Simulation summary

3C-silicon carbide (F4̄3m), Au dopant on a Si site (Au(Si)), 3C polytype, charge 0, spin 3/2, about Td symmetry, nucleus: Si with 4 C at 1.85 to 1.89 Å, 3.12 Å from the atom with the most spin, mean of 12 alike / HSE (remark: the isotropic part lacks core polarization) / weakest principal silicon-29 hyperfine coupling: 3.50 MHz / median-magnitude eigenvalue of A(²⁹Si): 4.18 MHz / ²⁹Si A-tensor eigenvalue of greatest magnitude: 4.33 MHz
diamond cubic silicon (Fd3̄m), Se at a substitutional site neighboring Pt at a substitutional site (Se(Si)–Pt(Si)), charge +1, spin 1/2, about C1 symmetry, nucleus: Si with 3 Si at 2.33 to 2.37 Å and 1 Pt at 2.34 Å, 2.34 Å from the atom with the most spin / HSE (remark: sensitive to the k-mesh; rough, as it's sensitive to the k-mesh; the isotropic part lacks core polarization) / weakest principal silicon-29 hyperfine coupling: -81.3 MHz / median-magnitude eigenvalue of A(²⁹Si): -82.8 MHz / ²⁹Si A-tensor eigenvalue of greatest magnitude: -148 MHz
disilicon dinitride oxide (Si₂N₂O) (Cmc2₁), P dopant on a Si site neighboring a P dopant on a Si site (P(Si)–P(Si)), charge -1, spin 1/2, about C1 symmetry, nucleus: Si with 1 O at 1.62 Å and 3 N at 1.71 to 1.74 Å, 2.63 Å from the atom with the most spin / HSE (remark: this charge is never the stable one; the isotropic part lacks core polarization) / weakest principal silicon-29 hyperfine coupling: -7.65 MHz / median-magnitude eigenvalue of A(²⁹Si): -9.22 MHz / ²⁹Si A-tensor eigenvalue of greatest magnitude: -12.1 MHz
zircon-type hafnium silicate, Ti dopant on a Hf site neighboring an Al dopant on a Si site (Ti(Hf)–Al(Si)), charge +2, spin 3/2, about C1 symmetry, nucleus: Si with 4 O at 1.60 to 1.66 Å, 3.52 Å from the atom with the most spin / HSE (remark: the isotropic part lacks core polarization) / weakest principal silicon-29 hyperfine coupling: 11.8 MHz / median-magnitude eigenvalue of A(²⁹Si): 12.4 MHz / ²⁹Si A-tensor eigenvalue of greatest magnitude: 12.8 MHz